low-density a-InGaZnO4 model with ρ = 5.53 g·cm⁻³, O atom (neighbours Ga at 1.85 Å (which has 4 O), Zn at 1.86 Å (2 O), Ga at 1.87 Å (4 O); 3.16 Å from the defect) at an O vacancy (charge +1; the missing O was bonded to 2 Ga and 2 Zn; nearest metals Zn at 1.8 Å, Ga at 2.1 Å, Ga at 2.4 Å, Zn at 2.6 Å and Ga at 3.1 Å) by DFT (r2SCAN) (remark: not checked against measurements; a learned potential made the glass; this form is never the stable one in HSE06) => isotropic ¹⁷O hyperfine constant a_iso -71.0 MHz, principal ¹⁷O hyperfine coupling constant of smallest magnitude -52.0 MHz, oxygen-17 principal hyperfine parameter A of intermediate magnitude -52.0 MHz, principal ¹⁷O hyperfine coupling constant of largest magnitude -110 MHz
amorphous In-Ga-Zn-O (In:Ga:Zn = 1:1:4), O atom (neighbours Zn at 1.90 Å (which has 4 O), Zn at 2.05 Å (5 O), In at 2.11 Å (5 O); 2.38 Å from the defect) at interstitial H (charge 0; as H on metal; nearest metals Zn at 1.8 Å, Zn at 1.8 Å, Ga at 3.1 Å, In at 3.1 Å and Zn at 3.2 Å) by DFT (r2SCAN) (remark: a learned potential made the glass; the structure isn't a minimum in HSE06; this form is never the stable one in HSE06) => isotropic ¹⁷O hyperfine constant a_iso -40.0 MHz, principal ¹⁷O hyperfine coupling constant of smallest magnitude -10.0 MHz, oxygen-17 principal hyperfine parameter A of intermediate magnitude -10.0 MHz, principal ¹⁷O hyperfine coupling constant of largest magnitude -99.0 MHz
amorphous In-Ga-Zn-O (In:Ga:Zn = 3:1:1), O atom (neighbours Ga at 1.83 Å (which has 3 O), In at 2.10 Å (6 O), In at 2.21 Å (5 O); 3.01 Å from the defect) at an O vacancy (charge +1; the missing O was bonded to 2 In, 1 Ga and 1 Zn; nearest metals Ga at 1.6 Å, In at 2.2 Å, In at 2.3 Å, Zn at 2.6 Å and Ga at 3.2 Å) by DFT (r2SCAN) (remark: not checked against measurements; a learned potential made the glass; the structure isn't a minimum in HSE06; it may ionize in a larger cell; this form is never the stable one in HSE06) => isotropic ¹⁷O hyperfine constant a_iso -44.4 MHz, principal ¹⁷O hyperfine coupling constant of smallest magnitude -35.9 MHz, oxygen-17 principal hyperfine parameter A of intermediate magnitude -36.0 MHz, principal ¹⁷O hyperfine coupling constant of largest magnitude -61.1 MHz
amorphous Ga-Zn oxide (Ga:Zn = 1:1), O atom (neighbours Ga at 1.90 Å (which has 4 O), Ga at 1.91 Å (3 O), Zn at 2.05 Å (4 O), Zn at 2.30 Å (5 O); 2.41 Å from the defect) at an O vacancy (charge +1; the missing O was bonded to 2 Ga and 1 Zn; nearest metals Ga at 1.6 Å, Ga at 1.8 Å, Zn at 2.5 Å, Ga at 3.0 Å and Zn at 3.3 Å) by HSE06 on r²SCAN geometries (remark: not checked against measurements; a learned potential made the glass; this form is never the stable one in HSE06) => isotropic ¹⁷O hyperfine constant a_iso -75.6 MHz, principal ¹⁷O hyperfine coupling constant of smallest magnitude -65.7 MHz, oxygen-17 principal hyperfine parameter A of intermediate magnitude -66.2 MHz, principal ¹⁷O hyperfine coupling constant of largest magnitude -95.1 MHz
amorphous In-Ga-Zn oxide (In:Ga:Zn = 1:2:1), O atom (neighbours Ga at 1.86 Å (which has 3 O), Ga at 1.95 Å (4 O), In at 2.16 Å (5 O); 1.93 Å from the defect) at an O vacancy holding one H (charge 0; as H on metal; the missing O was bonded to 1 In, 1 Ga and 1 Zn; nearest metals In at 2.0 Å, Zn at 2.1 Å, Ga at 2.5 Å, Ga at 3.2 Å and Zn at 3.5 Å) by DFT (r2SCAN) (remark: not checked against measurements; a learned potential made the glass; this form is never the stable one in HSE06) => isotropic ¹⁷O hyperfine constant a_iso -27.8 MHz, principal ¹⁷O hyperfine coupling constant of smallest magnitude -13.9 MHz, oxygen-17 principal hyperfine parameter A of intermediate magnitude -14.3 MHz, principal ¹⁷O hyperfine coupling constant of largest magnitude -55.3 MHz
amorphous In-Ga-Zn-O (In:Ga:Zn = 1:3:2), O atom (neighbours Ga at 1.86 Å (which has 4 O), Zn at 1.94 Å (4 O), Zn at 1.94 Å (4 O), In at 2.40 Å (4 O); 3.03 Å from the defect) at an O vacancy (charge +1; the missing O was bonded to 2 In and 1 Ga; nearest metals In at 1.6 Å, In at 2.3 Å, Ga at 2.8 Å, Zn at 3.3 Å and Ga at 3.4 Å) by LAK on r²SCAN geometries (remark: not checked against measurements; a learned potential made the glass; this form is never the stable one in HSE06) => isotropic ¹⁷O hyperfine constant a_iso -48.8 MHz, principal ¹⁷O hyperfine coupling constant of smallest magnitude -39.3 MHz, oxygen-17 principal hyperfine parameter A of intermediate magnitude -39.4 MHz, principal ¹⁷O hyperfine coupling constant of largest magnitude -67.9 MHz
amorphous In-Zn-O with In:Zn = 1:5, O atom (neighbours Zn at 1.96 Å (which has 4 O), Zn at 1.98 Å (4 O), Zn at 1.99 Å (4 O), In at 2.21 Å (4 O); 3.1 Å from the defect) at an O vacancy (charge +1; the missing O was bonded to 1 In and 3 Zn; nearest metals Zn at 2.0 Å, In at 2.0 Å, Zn at 2.3 Å, Zn at 2.4 Å and Zn at 3.6 Å) by DFT (r2SCAN) (remark: not checked against measurements; a learned potential made the glass; this form is never the stable one in HSE06) => isotropic ¹⁷O hyperfine constant a_iso -30.3 MHz, principal ¹⁷O hyperfine coupling constant of smallest magnitude -21.6 MHz, oxygen-17 principal hyperfine parameter A of intermediate magnitude -21.7 MHz, principal ¹⁷O hyperfine coupling constant of largest magnitude -47.7 MHz
amorphous In-Zn-O with In:Zn = 1:2, O atom (neighbours Zn at 1.93 Å (which has 3 O), Zn at 1.96 Å (4 O), Zn at 1.98 Å (4 O), In at 2.35 Å (6 O); 2.64 Å from the defect) at interstitial H (charge 0; as H on metal; nearest metals Zn at 1.8 Å, Zn at 1.8 Å, In at 3.0 Å, In at 3.1 Å and Zn at 3.2 Å) by DFT (r2SCAN) (remark: a learned potential made the glass; the structure isn't a minimum in HSE06; this form is never the stable one in HSE06) => isotropic ¹⁷O hyperfine constant a_iso -17.2 MHz, principal ¹⁷O hyperfine coupling constant of smallest magnitude -2.0 MHz, oxygen-17 principal hyperfine parameter A of intermediate magnitude -2.3 MHz, principal ¹⁷O hyperfine coupling constant of largest magnitude -47.3 MHz
amorphous In-Ga-Zn-O (In:Ga:Zn = 2:1:1), O atom (neighbours Ga at 1.88 Å (which has 2 O), Zn at 2.04 Å (4 O), Zn at 2.19 Å (5 O), In at 2.29 Å (6 O); 3.13 Å from the defect) at an O vacancy holding one H (charge 0; as H on metal; the missing O was bonded to 1 In, 1 Ga and 1 Zn; nearest metals Zn at 2.0 Å, Ga at 2.2 Å, In at 2.2 Å, Ga at 3.0 Å and Zn at 3.5 Å) by HSE06 on r²SCAN geometries (remark: not checked against measurements; a learned potential made the glass; the structure isn't a minimum in HSE06; it may ionize in a larger cell; this form is never the stable one in HSE06) => isotropic ¹⁷O hyperfine constant a_iso -76.0 MHz, principal ¹⁷O hyperfine coupling constant of smallest magnitude -57.0 MHz, oxygen-17 principal hyperfine parameter A of intermediate magnitude -58.0 MHz, principal ¹⁷O hyperfine coupling constant of largest magnitude -113 MHz
amorphous In-Ga-O with In:Ga = 2:1, O atom (neighbours Ga at 1.86 Å (which has 4 O), Ga at 1.91 Å (5 O), In at 2.32 Å (6 O); 2.77 Å from the defect) at an O vacancy (charge +1; the missing O was bonded to 2 In and 2 Ga; nearest metals Ga at 1.8 Å, Ga at 1.9 Å, In at 2.6 Å, In at 2.9 Å and Ga at 3.4 Å) by DFT (r2SCAN) (remark: not checked against measurements; a learned potential made the glass; this form is never the stable one in HSE06) => isotropic ¹⁷O hyperfine constant a_iso -29.1 MHz, principal ¹⁷O hyperfine coupling constant of smallest magnitude -18.9 MHz, oxygen-17 principal hyperfine parameter A of intermediate magnitude -19.1 MHz, principal ¹⁷O hyperfine coupling constant of largest magnitude -49.5 MHz
amorphous In-Ga-O with In:Ga = 1:2, O atom (neighbours Ga at 1.87 Å (which has 3 O), In at 2.17 Å (6 O), In at 2.21 Å (6 O); 2.49 Å from the defect) at an O vacancy (charge +1; the missing O was bonded to 1 In and 2 Ga; nearest metals Ga at 1.8 Å, Ga at 2.0 Å, In at 2.3 Å, In at 3.3 Å and Ga at 3.5 Å) by DFT (r2SCAN) (remark: not checked against measurements; a learned potential made the glass; it may ionize in a larger cell; this form is never the stable one in HSE06) => isotropic ¹⁷O hyperfine constant a_iso -87.0 MHz, principal ¹⁷O hyperfine coupling constant of smallest magnitude -74.0 MHz, oxygen-17 principal hyperfine parameter A of intermediate magnitude -74.0 MHz, principal ¹⁷O hyperfine coupling constant of largest magnitude -114 MHz
amorphous In-Ga-O with In:Ga = 1:5, O atom (neighbours Ga at 1.85 Å (which has 4 O), Ga at 1.95 Å (5 O), In at 2.11 Å (5 O); 2.94 Å from the defect) at an O vacancy (charge +1; the missing O was bonded to 1 In and 2 Ga; nearest metals Ga at 1.8 Å, Ga at 2.0 Å, In at 2.1 Å, Ga at 3.6 Å and Ga at 3.6 Å) by LAK on r²SCAN geometries (remark: not checked against measurements; a learned potential made the glass; this form is never the stable one in HSE06) => isotropic ¹⁷O hyperfine constant a_iso -64.0 MHz, principal ¹⁷O hyperfine coupling constant of smallest magnitude -55.3 MHz, oxygen-17 principal hyperfine parameter A of intermediate magnitude -55.7 MHz, principal ¹⁷O hyperfine coupling constant of largest magnitude -81.0 MHz
amorphous Ga-Zn-O with Ga:Zn = 1:2, O atom (neighbours Zn at 1.89 Å (which has 3 O), Zn at 2.01 Å (4 O), Zn at 2.07 Å (4 O), Ga at 2.08 Å (4 O); 2.62 Å from the defect) at an O vacancy (charge +1; the missing O was bonded to 1 Ga and 3 Zn; nearest metals Ga at 1.9 Å, Zn at 2.2 Å, Zn at 2.3 Å, Zn at 2.5 Å and Zn at 3.5 Å) by DFT (r2SCAN) (remark: not checked against measurements; a learned potential made the glass; it may ionize in a larger cell; this form is never the stable one in HSE06) => isotropic ¹⁷O hyperfine constant a_iso -116 MHz, principal ¹⁷O hyperfine coupling constant of smallest magnitude -107 MHz, oxygen-17 principal hyperfine parameter A of intermediate magnitude -107 MHz, principal ¹⁷O hyperfine coupling constant of largest magnitude -133 MHz
amorphous In-Ga-Zn oxide (In:Ga:Zn = 1:4:1), O atom (neighbours Zn at 1.97 Å (which has 4 O), Zn at 2.00 Å (5 O), Ga at 2.03 Å (5 O), In at 2.35 Å (4 O); 3.25 Å from the defect) at an O vacancy holding one H (charge 0; as H on metal; the missing O was bonded to 1 In, 1 Ga and 1 Zn; nearest metals Ga at 1.7 Å, In at 1.8 Å, Zn at 2.1 Å, Ga at 3.5 Å and Zn at 3.6 Å) by LAK on r²SCAN geometries (remark: not checked against measurements; a learned potential made the glass; it may ionize in a larger cell; this form is never the stable one in HSE06) => isotropic ¹⁷O hyperfine constant a_iso -63.4 MHz, principal ¹⁷O hyperfine coupling constant of smallest magnitude -54.2 MHz, oxygen-17 principal hyperfine parameter A of intermediate magnitude -54.4 MHz, principal ¹⁷O hyperfine coupling constant of largest magnitude -81.4 MHz
amorphous In-Zn-O with In:Zn = 1:1, O atom (neighbours Zn at 1.97 Å (which has 4 O), Zn at 1.99 Å (5 O), In at 2.21 Å (6 O), In at 2.29 Å (6 O); 2.65 Å from the defect) at interstitial H (charge 0; as H on metal; nearest metals Zn at 1.8 Å, Zn at 1.8 Å, Zn at 2.9 Å, Zn at 3.1 Å and In at 3.6 Å) by LAK on r²SCAN geometries (remark: a learned potential made the glass; this form is never the stable one in HSE06) => isotropic ¹⁷O hyperfine constant a_iso -21.0 MHz, principal ¹⁷O hyperfine coupling constant of smallest magnitude -8.4 MHz, oxygen-17 principal hyperfine parameter A of intermediate magnitude -8.5 MHz, principal ¹⁷O hyperfine coupling constant of largest magnitude -46.1 MHz
amorphous In-Ga-Zn oxide (In:Ga:Zn = 5:1:6), O atom (neighbours In at 2.05 Å (which has 3 O), In at 2.08 Å (5 O), In at 2.22 Å (6 O); 3.63 Å from the defect) at an O vacancy (charge +1; the missing O was bonded to 2 In and 2 Zn; nearest metals In at 2.0 Å, Zn at 2.1 Å, In at 2.2 Å, Zn at 2.6 Å and Ga at 3.6 Å) by LAK on r²SCAN geometries (remark: not checked against measurements; a learned potential made the glass; this form is never the stable one in HSE06) => isotropic ¹⁷O hyperfine constant a_iso -36.2 MHz, principal ¹⁷O hyperfine coupling constant of smallest magnitude -24.3 MHz, oxygen-17 principal hyperfine parameter A of intermediate magnitude -24.5 MHz, principal ¹⁷O hyperfine coupling constant of largest magnitude -59.8 MHz